Calculations on Te substituting for Se (next to 2 Mo and 1 Sn) in a sheet of SnMoSe4 (1 in 24) with optB86b-vdW (remark: doubtful) yield a work function Φ of 5.46 eV.
Calculations on a Fe1 P1 Se1(001) slab [P21/c] (5.3 Å film) with DFT-PBEsol yield a work function Φ of 4.96 eV.
With r2SCAN+rVV10, we obtain for a Li1 P1(010) slab [P21/c] (9.8 Å film) a work function Φ of 4.34 eV.
With HSEsol, we obtain for the (001) surface of Ta2NbW3Mo6 [Immm] (20.1 Å film) a work function Φ of 4.72 eV.
With vdW-DF-cx, we obtain for an Al1 Ca1 Ga1 Ir1(11-20) slab [R3m] (17.1 Å film) a work function Φ of 3.71 eV.
Calculations on a Ce1 Cu1 O1 S1(100) slab [P4/nmm] (5.8 Å film) with DFT-r2SCAN yield a work function Φ of 2.94 eV.
Calculations on a (010) film of C6 Hf5 Ta1 (about 15 Å thick ({110} on the underlying cubic axes), with B for the outermost C) with DFT-PBEsol yield a work function Φ of 4.28 eV.
Calculations on an Ag2 Au6 Mn1(100) slab [C2/m] (8.6 Å film) with DFT (LDA) yield a work function Φ of 4.95 eV.